With optB86b-vdW on r2SCAN geometries, we obtain for Fe on Si's site in NbSi2 (P6222) (remark: not checked against measurements) a solution energy (against bulk Fe and bulk Si) of 1.53 eV.
Calculations on substitutional vanadium on the Mo site in C1 Mo2 (#60) (rich limits set by the pure elements or spontaneous vacancies, ignoring other compounds) with r²SCAN (remark: not checked against measurements) yield a solution energy (Mo-rich, V from bulk V) of -0.76 eV and a solution energy (C-rich, V from bulk V) of -1.02 eV.
Calculations on Mn on C's site in Ta2AlC (P63/mmc) with optB86b-vdW on r2SCAN geometries (remark: not checked against measurements) yield a solution energy (against bulk Mn and diamond) of 5.63 eV.
With PBEsol on r2SCAN geometries, we obtain for the Rh_{Si} defect in Si3 Ti5 (#193) (rich limits set by the pure elements or spontaneous vacancies, ignoring other compounds) (remark: not checked against measurements) a solution energy (Ti-rich, Rh from bulk Rh) of -0.87 eV and a solution energy (Si-rich, Rh from bulk Rh) of 1.37 eV.
Calculations on K on Ta's site in TaB2 (P6/mmm) with PBEsol on r2SCAN geometries (remark: not checked against measurements) yield a solution energy (against bulk K and bulk Ta) of 4.53 eV.
With RPBE on r2SCAN geometries, we obtain for the Os_{Ti} defect in C1 Ti1 (#225) (rich limits set by the pure elements or spontaneous vacancies, ignoring other compounds) (remark: not checked against measurements) a solution energy (Ti-rich, Os from bulk Os) of 1.78 eV and a solution energy (C-rich, Os from bulk Os) of 1.28 eV.
With PBEsol on r2SCAN geometries, we obtain for the Bi_{Ti} defect in Si2 Ti1 (#63) (rich limits set by the pure elements or spontaneous vacancies, ignoring other compounds) (remark: not checked against measurements) a solution energy (Ti-rich, Bi from bulk Bi) of 7.19 eV and a solution energy (Si-rich, Bi from bulk Bi) of 5.17 eV.
With PBEsol on r2SCAN geometries, we obtain for Sn on Ta's site in TiTaN2 (I41/amd) (an ordered alloy) (remark: not checked against measurements) a solution energy (against bulk Sn and bulk Ta) of 5.17 eV.
With RPBE on r2SCAN geometries, we obtain for the Be_{N} defect in Mo1 N1 (#62) (rich limits set by the pure elements or spontaneous vacancies, ignoring other compounds) (remark: not checked against measurements; the perfect host can distort, which makes this less sure) a solution energy (Mo-rich, Be from bulk Be) of 1.77 eV and a solution energy (N-rich, Be from bulk Be) of 2.21 eV.
With PBEsol on rescaled r2SCAN geometries, we obtain for the V_Al–Cl complex in Al1 C1 Ti2 (#194) (Cl next to 6 Ti and 6 Al, including the vacancy's formation, Cl taken from Cl2 gas, removed Al referred to the pure element) (remark: not checked against measurements) a solution energy (without zero-point energy) of 0.01 eV and a solution energy (with zero-point energy from r2SCAN) of 0.03 eV.
With RPBE on r2SCAN geometries, we obtain for the Sc_{Ru} defect in Ru1 Si1 (#221) (remark: not checked against measurements; may not be converged with the cell's size) a solution energy (against bulk Sc and bulk Ru) of 1.82 eV.
Calculations on interstitial La in amorphous SnO₂ (charge +3, Fermi level at mid-gap, mean over cells' lowest sites) with r2SCAN+rVV10 on r2SCAN geometries (remark: not checked against measurements; a learned potential made the glass) yield a solution energy (against bulk La) of -10.15 eV and a solution energy (against a free La atom) of -14.36 eV.
Calculations on Rh on Re's site in Re (P63/mmc) with optB86b-vdW on r2SCAN geometries (remark: not checked against measurements) yield a solution energy (against bulk Rh) of -0.49 eV.
With optB86b-vdW on r2SCAN geometries, we obtain for the Ca_{Pt} defect in Al2 Pt1 (#225) (remark: not checked against measurements) a solution energy (against bulk Ca and bulk Pt) of 3.67 eV.
With r2SCAN+rVV10, we obtain for one N2 molecule in amorphous Sc2O3 (at one cell's lowest site, centred 2.19 Å from the nearest atom of the undisturbed glass, closest contact N to O 2.36 Å) (remark: not checked against measurements; a learned potential made the glass; bonds of the glass change; for the intact gas, which may also react with the glass) a solution energy (from the free gas, negative if bound) of 0.99 eV and a zero-point correction to the solution energy of 0.07 eV.
Calculations on interstitial Pt in amorphous HfO₂ (charge +4, Fermi level at mid-gap, mean over cells' lowest sites) with HSE06 on r2SCAN geometries (remark: not checked against measurements; a learned potential made the glass; the glass settled further in some cells) yield a solution energy (against a free Pt atom) of 0.30 eV.
With r²SCAN, we obtain for Ge on Ir's site in IrO2 (P42/mnm) (remark: not checked against measurements) a solution energy (against bulk Ge and bulk Ir) of -2.16 eV.
With RPBE on r2SCAN geometries, we obtain for the Tiᵢ defect in Ni1 Si2 (#225) (remark: not checked against measurements) a solution energy (against bulk Ti) of -0.54 eV.
Calculations on interstitial Ge in amorphous Ta₂O₅ (charge 0, mean over cells' lowest sites) with r²SCAN (remark: not checked against measurements; a learned potential made the glass; the glass settled further in some cells) yield a solution energy (against bulk Ge) of 2.03 eV and a solution energy (against a free Ge atom) of -1.84 eV.
With RPBE on rescaled r2SCAN geometries, we obtain for the Clᵢ defect in B2 Ti1 (#191) (most stable site, Cl next to 1 B and 3 Ti, Cl taken from Cl2 gas) (remark: not checked against measurements) a solution energy (without zero-point energy) of 11.83 eV and a solution energy (with zero-point energy from r2SCAN) of 11.91 eV.
Calculations on the Tiᵢ defect in B2 Zr1 (#191) with optB86b-vdW on r2SCAN geometries (remark: not checked against measurements; may not be converged with the cell's size) yield a solution energy (against bulk Ti) of 10.81 eV.
With PBEsol on rescaled r2SCAN geometries, we obtain for the V_Mo–B complex in Mo1 P1 (#187) (B next to 3 P and 3 Mo, including the vacancy's formation, B taken from B2H6 with release of H2, removed Mo referred to the pure element) (remark: not checked against measurements) a solution energy (without zero-point energy) of 4.01 eV and a solution energy (with zero-point energy from r2SCAN) of 3.68 eV.
Calculations on the Co_{N} defect in N1 Ta1 (#189) (rich limits set by the pure elements or spontaneous vacancies, ignoring other compounds) with optB86b-vdW on r2SCAN geometries (remark: not checked against measurements; may not be converged with the cell's size) yield a solution energy (Ta-rich, Co from bulk Co) of 3.61 eV and a solution energy (N-rich, Co from bulk Co) of 6.29 eV.
With PBEsol on r2SCAN geometries, we obtain for the K_{W} defect in C1 W2 (#162) (rich limits set by the pure elements or spontaneous vacancies, ignoring other compounds) (remark: not checked against measurements) a solution energy (W-rich, K from bulk K) of 5.42 eV and a solution energy (C-rich, K from bulk K) of 5.31 eV.
Calculations on the Pᵢ defect in Ti (#194) (most stable site, P next to 6 Ti, P taken from PH3 with release of H2) with r²SCAN (remark: not checked against measurements) yield a solution energy (without zero-point energy) of -1.14 eV and a solution energy (with zero-point energy) of -1.31 eV.
With RPBE on rescaled r2SCAN geometries, we obtain for the Cᵢ defect in N1 W1 (#221) (most stable site, C next to 6 W, C taken from CH4 with release of H2) (remark: not checked against measurements) a solution energy (without zero-point energy) of 1.72 eV and a solution energy (with zero-point energy from r2SCAN) of 1.19 eV.
With r²SCAN, we obtain for Y on Al's site in CuAl2 (I4/mcm) (rich limits set by the pure elements or spontaneous vacancies, ignoring other compounds) (remark: not checked against measurements) a solution energy (Cu-rich, Y from bulk Y) of -0.87 eV and a solution energy (Al-rich, Y from bulk Y) of -0.63 eV.
Calculations on Ga on Si's site in Ni3Si (Pm-3m) (rich limits set by the pure elements or spontaneous vacancies, ignoring other compounds) with RPBE on r2SCAN geometries (remark: not checked against measurements) yield a solution energy (Ni-rich, Ga from bulk Ga) of -1.13 eV and a solution energy (Si-rich, Ga from bulk Ga) of 0.58 eV.
With optB86b-vdW on r2SCAN geometries, we obtain for the Pt_{Rh} defect in Al1 Rh1 (#221) (remark: not checked against measurements) a solution energy (against bulk Pt and bulk Rh) of 0.51 eV.
Calculations on interstitial La in amorphous Ta₅₀N₃₂O₁₈ (relaxed from the largest voids, mean over sites) with RPBE on r2SCAN geometries (remark: not checked against measurements; a learned potential made the glass; the glass settled further at some sites) yield a solution energy (against bulk La) of -1.74 eV.
With r2SCAN+rVV10 on r2SCAN geometries, we obtain for interstitial Rh in amorphous GeSe (charge 0, mean over cells' lowest sites) (remark: not checked against measurements; a learned potential made the glass) a solution energy (against bulk Rh) of -0.89 eV and a solution energy (against a free Rh atom) of -6.68 eV.
With r2SCAN+rVV10, we obtain for one H2 molecule in GeSe₂ in non-crystalline form (at one cell's lowest site, centred 3.24 Å from the nearest atom of the undisturbed glass, closest contact H to Se 3.01 Å) (remark: not checked against measurements; a learned potential made the glass) a solution energy (from the free gas, negative if bound) of -0.12 eV and a zero-point correction to the solution energy of 0.06 eV.